Simulation summary

CaMg (space group Pm-3m, No. 221)
functional: AM05
calculated energy band gap: 0.00 eV

AgCdCl₆NaPb (space group R3, No. 146)
functional: HSE06
calculated energy band gap: 4.39 eV

Cu₄MgTi (space group F-43m, No. 216)
functional: PBEsol
remark: without LO-TO splitting
highest optical phonon frequency at Γ: 347 cm-1

ordered In₀.₅Al₀.₅S (space group C2, No. 5)
functional: PBEsol
hole conductivity effective mass (directional harmonic mean): 1.193 m0
G_H: 8.03 GPa
E_VRH: 18.39 GPa
Poisson's ratio (Voigt–Reuss–Hill average): 0.145
longitudinal sound velocity v_l (polycrystalline): 2.399 km s⁻¹
S-wave velocity of the polycrystalline material: 1.545 km s⁻¹

InGa2N2Sb (space group Imm2)
functional: r²SCAN
mean atomic volume: 19.2 Å³ per atom

TiMoN2 (space group Pnnm)
functional: HSE06
calculated energy band gap: 0.00 eV

Al₂CuPtTi₂ (space group P-6m2, No. 187)
functional: PBEsol
in-plane ρ_0 × λ (⊥ c): 24.23 10⁻¹⁶ Ω m²
c-axis resistivity–mean free path product: 4.635 10⁻¹⁶ Ω m²
Poisson's ratio (Voigt–Reuss–Hill average): 0.324
longitudinal sound velocity v_l (polycrystalline): 5.507 km s⁻¹
S-wave velocity of the polycrystalline material: 2.811 km s⁻¹
Θ_D (elastic): 382.8 K

AlNiPdTi (space group F-43m, No. 216)
functional: r2SCAN+rVV10
formation energy: -0.67 eV per atom

Fe5Ni (space group P4/mmm), -1.5% uniaxial strain along [001]
functional: HSE06
remark: not the ground state
net spin moment: 2.67 μB/atom

K2OsO2Br2Cl2 (space group Fmmm)
functional: LDA
highest zone-center phonon frequency of the computed cell: 939.5 cm-1

CaGe₄O₉ (space group C2, No. 5), +1% biaxial strain in the (010) plane, other dimensions held
functional: r²SCAN
total (electronic + ionic) dielectric constant: 11.8

Hf₂Ru₃Sn (space group P-3m1, No. 164)
functional: PBEsol
bulk modulus B: 217 GPa